{"formula": "anatase-type ZrO2", "sg": "I4_1/amd", "xc": "r2SCAN meta-GGA", "calculated E_gap [eV]": 4.48, "measured": "ZrO2 (phase not stated): band gap = 5.8 eV"}
{"formula": "ordered Sc2S0.5Se2.5", "sg": "C2/m", "xc": "HSE06 hybrid DFT", "remark": "doubtful", "calculated E_gap [eV]": 0.44}
{"formula": "SnO", "case": "nanosheet", "xc": "DFT-LDA", "calculated E_gap [eV]": 2.99}
{"formula": "AlGa3TeSeS2", "sg": "P1", "xc": "r²SCAN+D3(BJ)", "calculated E_gap [eV]": 1.34}
{"formula": "tetragonal SrRuO3", "sg": "I4/mcm", "case": "4.5 GPa", "xc": "BEEF-vdW", "calculated E_gap [eV]": 0.00, "measured": "SrRuO3 (Pnma) at ambient pressure: band gap = 0 eV (a metal, no gap)"}
{"formula": "Y2GaAl4Si", "sg": "Amm2", "case": "(001) biaxial strain, ε = -0.75%", "xc": "HSE06 hybrid DFT", "calculated E_gap [eV]": 0.00}
{"formula": "Ga2SbAs", "sg": "Pmn21", "xc": "PBEsol+D3", "remark": "doubtful: a label or description may not fit the structure that was computed", "calculated E_gap [eV]": 0.29, "measured": "GaAs0.5Sb0.5 (alloy, F-43m): band gap = 0.81 eV"}
{"formula": "HfSn2S2Se4", "sg": "Cm", "case": "ε_[010] = +2.4%, uniaxial", "xc": "r²SCAN+D3(BJ)", "calculated E_gap [eV]": 0.64}
{"formula": "CoCu2", "sg": "P-3m1", "case": "(0001) biaxial strain, ε = -3%", "xc": "PBEsol+DMFT", "calculated E_gap [eV]": 0.00}
{"formula": "BaAg2HfSe4", "sg": "I222", "xc": "HSE06 hybrid DFT", "calculated E_gap [eV]": 1.65}
{"formula": "Zn4Cu3", "sg": "I4/mmm", "xc": "DFT-LDA", "calculated E_gap [eV]": 0.00}
{"formula": "Na5H4F", "sg": "R-3m", "xc": "HSE06 hybrid DFT", "calculated E_gap [eV]": 4.75}
{"formula": "NiAu2", "sg": "C2/m", "xc": "HSE06 hybrid DFT", "calculated E_gap [eV]": 0.00}
{"formula": "Sr2RhCdN", "sg": "P4/mmm", "case": "+2% uniaxial strain along [001], other dimensions held", "xc": "DFT (PBEsol)", "calculated E_gap [eV]": 0.00}
{"formula": "PbSnO2", "sg": "Pmmn", "case": "at the lattice parameters of BaSnO2", "xc": "HSE06 hybrid DFT", "calculated E_gap [eV]": 1.34}
{"formula": "CoAgRu6", "sg": "P2/m", "xc": "MS0", "calculated E_gap [eV]": 0.00}